Simulation summary

PBEsol on r²SCAN+rVV10 geometries gives a substrate-free ZrO2 film with a thickness of 5 cation layers, cut parallel to the (111) plane of the polar Pca21 crystal (polar axis along c, under -3% biaxial strain, clean surfaces labeled by the as-cut polarization) (remark: not checked against measurements) a ΔE_bulk of the parent crystal at the same strain vs. the strain-free m-phase (P21/c) of 114.4 meV per cation. LDA on r²SCAN+rVV10 geometries predicts that a substrate-free HfO2 film with a thickness of 5 cation layers, cut parallel to the (111) plane of the polar Pca21 crystal (polar axis along c, under -3% biaxial strain, clean surfaces labeled by the as-cut polarization) (remark: not checked against measurements) has a ΔE_bulk of the parent crystal at the same strain vs. the strain-free m-phase (P21/c) of 91.7 meV per cation. r²SCAN+rVV10 predicts that a free-standing (112) film of 8 cation layers cut from tetragonal (P42/nmc) Hf0.5Zr0.5O2 (indexed on a 3.6 × 3.6 × 5.2 Å cell, Hf and Zr in alternate planes, at +3% biaxial strain, bare) (remark: not checked against measurements) has a ΔE_bulk of the parent crystal at the same strain vs. the strain-free m-phase (P21/c) of 141.3 meV per cation.